According to PET-OMAD-S (machine-learned potential), ZrNiGe [No. 129] (at 10 GPa) has an atomic volume of 14.6 Å³/atom.

According to hybrid DFT (HSE06), Y$_5$CoAu$_4$ [No. 123] has a net magnetization of 0.11 μ_B/atom.

At the HSE03 level, Ta$_3$MoC$_4$ [No. 166] shows an atomic volume of 10.8 Å³/atom.

At the TM level, In$_4$B$_2$N$_3$As$_3$ [No. 156] shows an electronic DOS in a window of about ±0.4 eV centered on the Fermi energy of 0.255 states/eV per atom.

According to DFT (r2SCAN), Y$_3$Cr$_5$O$_{12}$ [No. 230] has a maximum local spin moment of 2.635 Bohr magnetons.

At the DFT-LDA level, Pt5AgSi [P4/mmm] shows an electronic DOS in a window of about ±0.2 eV centered on the Fermi energy of 0.757 states/eV per atom.

At the hybrid DFT (HSE06) level, Rb3OsS4 [I4/mmm] shows a net magnetization of 0.13 μ_B/atom.

At the hybrid DFT (HSE06) level, Hf$_4$Rh$_4$Sb$_3$As [No. 215] shows a calculated lowest direct band-gap energy E$_{dir}$ of 1.581 eV and a hole effective mass (harmonic mean over directions) of 0.313 m_0.

According to DFT (PBEsol), CdMnSSe [No. 25] (no spin) has a unit cell dimension a of 3.818 angstrom, a unit-cell parameter b of 3.729 angstrom, a unit-cell parameter c of 11.57 angstrom, a calculated density of 5.611 g/cm^3 and an average nearest-neighbor distance of 2.330 angstrom.

According to DFT (PBEsol), CaCuOTe [No. 129] has an atomic volume of 22.1 Å³/atom.

At the DFT (PBEsol) level, ScFeSb [No. 186] (spins alternating (11-20) planes) shows an atomic volume of 17.8 Å³/atom.

At the rev-vdW-DF2 level, 2H-WTe2 [P63/mmc] (at 4 GPa) shows an electron effective mass of 0.36 m_0.

According to DFT (PBEsol), V$_5$Ni [No. 194] (+1.8% shear strain between [1-100] and [0001]) has an electronic DOS in a window of about ±0.4 eV centered on the Fermi energy of 1.188 states/eV per atom, a ΔE vs. the undeformed cell of 0.916 meV per atom and a shear component of the stress tensor of 1.278 GPa.

According to v2-sregTM, NbAu [No. 123] (+1% biaxial strain in the (001) plane) has an electronic DOS in a window of about ±0.2 eV centered on the Fermi energy of 0.810 states/eV per atom and an average v$_F$ of 5.294 10⁵ m/s.

At the TASK level, C$_7$H$_{10}$O$_5$ [No. 1] (at 4 GPa) shows a calculated lowest direct band-gap energy E$_{dir}$ of 5.861 eV.

At the DFT (r2SCAN) level, Al$_2$SbP [No. 122] (at 0.5 GPa) shows an absorption edge at α = 10 μm⁻¹ of 2.663 eV, a R at 589 nm of 30.51 %, a n(589 nm) of 3.457, a k at 589 nm of 0.185, a n(193 nm) of 1.292 and a k at 193 nm of 2.534.